## hexagonal TiMoP (space group No. 189)
DFT (r2SCAN) results
absolute value of eQV_zz/h at the molybdenum nucleus: 2.03 MHz
highest pure quadrupole resonance frequency of molybdenum: 0.606 MHz